At the optB88-vdW level, CuAgBaSb2 in #129 shows a D(E) averaged from about 0.2 eV below to about 0.2 eV above EF of 0.377 states/eV per atom.
According to mBEEF, the (100) surface of Ag2Te2Se in C2/m (6.9 Å film) has a D(E) averaged from about 0.2 eV below to about 0.2 eV above EF of 0.625 states/eV per atom.
According to r2SCAN+SOC, the Au2PdMg4 (0001) surface in #166 (thickness t = 21.9 Å) has a D(E) averaged from about 0.2 eV below to about 0.2 eV above EF of 0.329 states/eV per atom.
According to r²SCAN, Sr4Ca3Au2 in C2/m has a D(E) averaged from about 0.2 eV below to about 0.2 eV above EF of 0.905 states/eV per atom.
According to GGA-PBEsol, the Ga2Ir3Fe (101) surface in #123 (thickness t = 11.4 Å) has a D(E) averaged from about 0.2 eV below to about 0.2 eV above EF of 0.552 states/eV per atom, a spin polarization near the Fermi level of -28.50 % and a maximum atom-resolved spin moment of 3.111 μ_B.
At the r²SCAN level, Sn2Ir2Ce in #129 shows a D(E) averaged from about 0.2 eV below to about 0.2 eV above EF of 1.121 states/eV per atom, a spin polarization near the Fermi level of 58.59 % and a maximum atom-resolved spin moment of 0.865 μ_B.
At the GAM level, the Ni4ScMg3 (110) surface in #123 (thickness t = 10.9 Å) shows a D(E) averaged from about 0.2 eV below to about 0.2 eV above EF of 0.552 states/eV per atom.
At the r²SCAN level, the Sn4NiCo (11-20) surface in #166 (thickness t = 8.7 Å) (remark: doubtful) shows a D(E) averaged from about 0.2 eV below to about 0.2 eV above EF of 0.700 states/eV per atom.
At the GGA-PBEsol level, the CuAu2Ti (110) surface in #123 (thickness t = 4.2 Å) shows a D(E) averaged from about 0.2 eV below to about 0.2 eV above EF of 0.770 states/eV per atom and a spin polarization near the Fermi level of 30.57 %.
According to LDA, the Cu3Pt (0001) surface in #194 (thickness t = 4.2 Å) (remark: doubtful) has a D(E) averaged from about 0.2 eV below to about 0.2 eV above EF of 0.458 states/eV per atom.
At the HSE06 level, the Al3AuRu2 (110) surface in #123 (thickness t = 10.9 Å) shows a D(E) averaged from about 0.2 eV below to about 0.2 eV above EF of 0.198 states/eV per atom.
According to BEEF-vdW, La3Pt2Cu4 in C2/m has a D(E) averaged from about 0.2 eV below to about 0.2 eV above EF of 0.681 states/eV per atom.
According to r²SCAN, the InLa2Ge (110) surface in #38 (thickness t = 9.4 Å) has a D(E) averaged from about 0.2 eV below to about 0.2 eV above EF of 0.798 states/eV per atom.
At the LDA level, a sheet of VSnS4 in P2/c (1 layer) shows a D(E) averaged from about 0.2 eV below to about 0.2 eV above EF of 0.341 states/eV per atom and a maximum atom-resolved spin moment of 0.940 μ_B.
At the MVS level, the Pd4RhCa5 (110) surface in #123 (thickness t = 7.4 Å) (remark: doubtful) shows a D(E) averaged from about 0.2 eV below to about 0.2 eV above EF of 0.370 states/eV per atom.
At the optPBE-vdW level, the iridium monosilicide (100) surface in #14 (thickness t = 12.6 Å) shows a D(E) averaged from about 0.2 eV below to about 0.2 eV above EF of 0.416 states/eV per atom.